Computed values

r²SCAN-L gives the (001) surface of Al2MoO6 (P42/mnm) (12.9 Å film) a VBM depth below vacuum of 5.19 eV.
HSE predicts that InGa2AlO6 (R-3, no. 148) has a V/N of 10.5 Å3/atom.
HSE predicts that the (100) In3Ga2As3Sb2 surface (Imm2, no. 44) (8.6 Å thick film) has a VBM depth below vacuum of 4.94 eV.
PBE0 gives a substitutional Cu impurity at the Ti site (Cu(Ti)) in pseudobrookite MgTi2O5 (12.5% Cu substitution) (remark: doubtful) a calculated largest spacing between adjacent energy levels near the Fermi level of 2.371 eV. In the lab, undoped MgTi2O5 (Cmcm) shows a band gap of 3.6 eV (298 K).
r²SCAN predicts that Ca3Pd4Sn2 (C2/m, no. 12) has an a-axis length of 10.36 Å, a b of 4.529 Å, a cell parameter along the c axis of 8.779 Å, a density of 6.378 g/cm^3, a mean nearest-neighbour distance of 2.788 Å and a lattice angle β of the conventional cell of 97.83 °.
MGGAC predicts that the (001) BeP2 surface (P4_12_12, no. 92) (17.0 Å thick film) has an electron affinity (EA) of 3.98 eV.
r²SCAN+D3(BJ) predicts that Hf3SSeTe4 (P3m1, no. 156) has an average DOS within approximately ±0.4 eV of the Fermi level of 0.150 states/eV per atom.
HSE predicts that SrPb2B3P3O15 (C2, no. 5) has an average distance d_avg from Pb to the 10 nearest atoms of 2.750 Å and an average distance d_avg from Sr to the 10 nearest atoms of 2.738 Å.